Calculated properties

Crystal & Symmetry & System & Functional & Calculated VBM–CBM gap [eV] & observed \\
\hline
FePt₅ & C2/m, No. 12 & - & MS-PBEl & 0.00 & - \\
BeHg₂Zn₂Se₅ & R3m, No. 160 & - & HSE06 & 0.87 & - \\
SrBi₂S₄ & Cmcm, No. 63 & - & PBE0 & 2.17 & - \\
CaAu₂SiS₄ & I222, No. 23 & - & TASK & 2.70 & - \\
ZrGe₅P₈ & I-4, No. 82 & - & LDA & 0.00 & - \\
Ru₇Co & Fm-3m, No. 225 & - & r2SCAN & 0.00 & - \\
Hf₄MnRh₃ & P4/mmm, No. 123 & uniaxially strained by +1.6% along [110] & HSE06 & 0.00 & - \\
A15 Zr₃Au & - & under biaxial strain of -1% in the (110) plane & PBEsol & 0.00 & unstrained Zr3Au (Pm-3n): band gap = 0 eV (a metal, no gap) \\
B₂SbAs & Cm, No. 8 & uniaxially strained by +1% along [100] & GW (G₀W₀@r2SCAN) & 1.28 & - \\
MgSnO2 & I4mm & - & r2SCAN+D3(BJ) & 2.45 & - \\
CaYLi₂Pb₂ & P-3m1, No. 164 & at the lattice parameters of CaYLi₂Sn₂ & HSE06 & 0.00 & - \\
TaNbI6Br2 & C2 & +1.5% uniaxial strain along [010] & rVV10 & 0.41 & - \\